First-principles data

Crystal & Space group & System & Method & Remark & Result \\
\hline
Ag in place of one Ni atom 5.0 Å below the Ni/Si-terminated NiSi(010) surface & - & axes b < a < c & rev-vdW-DF2 & - & height of Ag above the clean surface's top atoms -4.92 Å; displacement of Ag from the lattice site 0.07 Å; distance from Ag to the nearest Si 2.43 Å; distance from Ag to the nearest Ni 2.68 Å; Bader charge of Ag -0.48 e; largest displacement of a host atom 0.22 Å \\
amorphous SiO2 with 4.1 OH/nm² & - & band of the Si-O stretch of O bonded to Hf and Si (mixed with the Si-O stretch of OH bonded to Si; the lower in wavenumber of 2 such; 4 modes per cell) at the reacting site after the step O-H* + (O)2Hf(C5H5)(NMe2)* → (O)3Hf(C5H5)* + HNMe2 (earlier: HfCp(NMe2)3 binds at O-H and loses NMe2 as HNMe2, then the grafted group loses NMe2 as HNMe2 to another O-H), 1.5 nm² surface cell & DFT (PBEsol) & not checked against measurements; one small patch, and a learned potential made the glass; the product may have lower forms; rough, from few k-points & infrared intensity (per cell, summed over both in-plane directions) 1200 km/mol \\
nitrogen on the oxygen site near the interface of a-HfO2 on a-InGaZn4O7 & - & site with 2 Hf and 1 Zn neighbors in amorphous InGaZn4O7, 0.2 Å away from interface 2 & r2SCAN meta-GGA & one site in one model; the glass itself may hold the carrier; includes a wider rearrangement of the stack; not converged with the cell's size; the same calculation in HSE06 missed its lab check & transition level above valence band of amorphous InGaZn4O7 (+5/+4) 0.35 eV; transition level above valence band of amorphous InGaZn4O7 (+4/+3) 0.99 eV \\
3C-SiC & - & Cr-on-Si substitution, 3C polytype, charge +1, spin 1/2, about D2d symmetry, nucleus: Si with 4 C at 1.88 to 1.90 Å, 3.1 Å from the atom with the most spin, mean of 8 alike & PBEsol on HSE06 geometries & the isotropic part lacks core polarization & isotropic ²⁹Si hyperfine coupling a -28.2 MHz; axial ²⁹Si hyperfine coupling b (A∥ = a + 2b) -2.00 MHz \\
sinoite (Si2N2O) & - & Sc-on-Si substitution, charge 0, spin 1/2, about C1 symmetry, nucleus: N with 2 Si at 1.66 to 1.68 Å and 1 Sc at 1.99 Å, 3.04 Å from the atom with the most spin & HSE06 hybrid DFT & - & isotropic ¹⁴N hyperfine coupling a 4.52 MHz; axial ¹⁴N hyperfine coupling b (A∥ = a + 2b) 1.97 MHz; quadrupole coupling eQVzz/h of ¹⁴N 1.34 MHz; field-gradient asymmetry η 0.46; net spin on the atom (in its Voronoi cell) 0.037 electrons; net s spin on the atom (in its PAW sphere) 0.002 electrons \\
hydroxylated monoclinic HfO2(-111) (2.3 terminal and 2.3 bridging OH per nm²) with OH replaced by F at 3.1 per nm² & - & recoil ejection of Hf from the surface, Hf given momentum along the outward surface normal, 6 Hf-O and 1 Hf-F bonds to the rest of the surface, Δz = 2.01 Å below the highest atom, 1.31 nm² cell, 0 K & HSE06 on r2SCAN geometries & not checked against measurements & frozen-atom removal energy (to take neutral Hf far away with every atom frozen) 25.65 eV \\
β-Ga2O3 (C2/m) with As on 4.17% of the Ga sites (1.6×10²¹ cm⁻³) & - & periodic array of neutral dopants, site beside 6 O, at the undoped r2SCAN lattice, site symmetry m, no spin-orbit coupling & TASK on r2SCAN geometries & not checked against measurements; another form is close in energy, and other methods may prefer it; the conduction band edge is ill-defined & shift on doping of the lowest level into which the conduction band edge splits -2.377 eV; spectral weight of the lowest level into which the conduction band edge splits 18 %; shift on doping of the second-lowest level into which the conduction band edge splits 0.323 eV; spectral weight of the second-lowest level into which the conduction band edge splits 80 % \\
a-GeO2 & - & reaction Ge-O + CH3OH → Ge-OCH3 + H-O of one molecule with one Ge-O bond, lowest located in a site search for this bond type & rev-vdW-DF2 on r2SCAN+rVV10 geometries & the same calculation in r2SCAN+rVV10 missed its lab check on reaction energies; a learned potential made the glass; the attacked bond doesn't fully break & reaction energy (from the free gas and the empty glass, negative if favourable) -0.82 eV \\
bare Cu(111) & - & C atom (in a molecule with no bond to the surface; bonded to 2 H, N and C; one of 3 alike) of intact adsorbed NEt3, coverage 1.14 per nm² & r2SCAN ΔSCF on r2SCAN+rVV10 geometries & its lab check passed, but had no case like this; a charge-transfer final state, so the main line may lie higher & core-level C 1s binding energy (from the Fermi level, calibrated to one measured line) 285.33 eV \\
clean GaN(10-10) surface & - & ordered monolayer of the thiol C11H22S (R-SH → RS* + H*, R = undec-10-enyl, H* on a surface anion), surface density 3.04 molecules per nm², 1 in each cell & rev-vdW-DF2 & this kind of calculation missed its lab check; such tilts were far too large & tilt of the tails from the surface normal 58 degrees \\
Ta4N5 & I4/m & Sn dissolved, rich limits from the elemental reference phases or the onset of spontaneous vacancy formation, neglecting secondary compound phases & optB86b-vdW on r2SCAN geometries & not checked against measurements & equilibrium activation energy of diffusion as an interstitial, from its most stable site (Ta-rich) 5.38 eV; equilibrium activation energy of diffusion as an interstitial, from its most stable site (N-rich) 7.27 eV \\
Al on the Si sublattice at the coincidence interface of Si-terminated CoSi2(111) against a graphene bilayer & - & 1.10 nm² per solute atom, 3:7 coincidence of surface unit cells, 10.9° in-plane rotation, strain in graphene of 0.1% and 0.1% & rev-vdW-DF2 & the same calculation in r2SCAN missed its lab check; an idealized interface, with no sites tried inside the graphene & Rice-Wang change in the work of separation per solute atom (negative if embrittling) (solute on the CoSi2 fracture surface) 0.00 eV \\
the reaction CH2CHN(CH2)CH2* → CH2CHNCH2* + CH2* on Al-terminated Ni2Al3(10-11) & - & - & rev-vdW-DF2 & this method missed its lab check & activation barrier from the adsorbed reactant 1.62 eV \\
gaseous CH3C≡CH & - & name: propyne & binary-encounter-Bethe (BEB) theory on G0W0 levels//ωB97X-D3(BJ) & not checked against measurements & total electron-impact ionization cross section at 12 eV 0.345 Å²; total electron-impact ionization cross section at 15 eV 1.05 Å²; total electron-impact ionization cross section at 20 eV 2.64 Å²; total electron-impact ionization cross section at 30 eV 5.06 Å²; total electron-impact ionization cross section at 50 eV 7.01 Å²; total electron-impact ionization cross section at 70 eV 7.39 Å² \\
Pd2Si & P-62m & Re diffusing by the vacancy mechanism, substitutional on the Pd site, paired with V_Pd & r2SCAN meta-GGA & this method missed its lab check & activation energy of diffusion at a fixed vacancy concentration 1.20 eV \\
gas-phase abstraction Cu(P(CH3)3)(acac) + H → Cu(P(CH2)(CH3)2)(acac) + H2 & - & acac: acetylacetonate & ωB97M-V//ωB97X-D3(BJ) & - & Eckart tunneling factor at the highest transition state (100 °C) 5; Eckart tunneling factor at the highest transition state (200 °C) 2.6; Eckart tunneling factor at the highest transition state (300 °C) 1.9; Eckart tunneling factor at the highest transition state (400 °C) 1.6 \\
SiO2 on Si0.5Ge0.5(001) strained to Si & - & Si dangling bond (backed by two Si and one Ge, a model of the Pb1 centre) near the interface, 1.0 Å into the Si0.5Ge0.5 from interface 1, total charge 0, reaction: Si-H → bare Si + H on a nearby anion & HSE06 hybrid DFT & one path at one site in one model; this method missed its lab check & forward barrier 2.60 eV; reverse barrier 0.18 eV; reaction energy (final less initial state) 2.41 eV \\
(0001) surface of β-Si3N4 with NH2 and NH coverages of 6.0 and 6.0 nm⁻² & - & surface N atom (bonded to H and Si, and to V of the adsorbate; donating an H bond to N; level with the adsorbate-free surface's top heavy atom) beside the adsorbed product of the step N-H* + VOCl3 → N-VOCl2* + HCl, adsorption density 0.67 nm⁻² & r2SCAN on r2SCAN+rVV10 geometries & the product may have lower forms & Bader charge of N (ground state) -1.55 e \\
amorphous In-Zn oxide (In:Zn = 1:1) & - & Zn atom (bonded to 4 O; 2.96 Å from the defect) at interstitial H (charge +1; as a hydroxyl; nearest metals Zn at 2.3 Å, Zn at 2.3 Å, Zn at 2.6 Å, Zn at 2.9 Å and In at 3.0 Å) & r2SCAN meta-GGA & not checked against measurements; a learned potential made the glass; without the cell's charged background, about 0.2 eV higher per unit of positive charge; with the core hole its sign may differ & initial-state Zn 1s binding-energy shift (relative to its element's mean in the defect-free film) -0.13 eV; initial-state Zn 1s binding-energy shift (relative to the same atom without the defect) 0.11 eV \\
adsorbate-free Ta(110) & - & reaction Cl* + SiMe3* → SiMe3Cl (ligand's removal by a reducing agent's fragment; following SiMe3Cl → SiMe3* + Cl*; the grafted Si is bonded to three Ta of the surface), 1.23 nm² supercell & RPBE//r2SCAN+rVV10 & not checked against measurements & activation barrier 1.69 eV; overall barrier (largest rise from any state to a later one, desorption included) 1.69 eV \\
ZrN & Fm-3m & strained along the (110) plane normal, no lateral cell relaxation & r2SCAN meta-GGA & past the first instability in r2SCAN & strain energy (at 18% tensile strain) 381.2 meV/atom; strain energy (at 21% tensile strain) 485.6 meV/atom; strain energy (at 24% tensile strain) 593.8 meV/atom; strain energy (at 27% tensile strain) 703.1 meV/atom; strain energy (at 30% tensile strain) 812.2 meV/atom; strain energy (at 33% tensile strain) 920.3 meV/atom \\
Sn atom inserted into amorphous In2O3 & - & net charge +4, Fermi energy at midgap, cell average over ground-state sites & PBEsol on r2SCAN geometries & not checked against measurements; a learned potential made the glass & solution energy (against bulk Sn) -4.51 eV; solution energy (against a free Sn atom) -8.07 eV \\
diamond cubic Si & Fd-3m & Cu interstitial defect, charge 0, spin 1/2, about Td symmetry, nucleus: Si with 4 Si at 2.35 to 2.36 Å, 9.73 Å from the atom with the most spin, mean of 12 alike & HSE06 hybrid DFT & probably depends on the cell's size; the isotropic part lacks core polarization & isotropic ²⁹Si hyperfine coupling a -3.49 MHz; axial ²⁹Si hyperfine coupling b (A∥ = a + 2b) -0.28 MHz \\
reaction (Cp)* → cyclo[CCHCHCHCH]* + H* on Si-terminated NiSi2(111) precovered with 15.6 Si per nm² & - & supercell area of 1.15 nm² & optB88-vdW//rev-vdW-DF2 & the same calculation in rev-vdW-DF2 missed its lab check on clean surfaces' barriers; the barrier may be too high, as the path starts above the reactants' lowest state; the surface itself rearranges & energy of the transition state less that on the clean surface, both relative to the gas 0.18 eV \\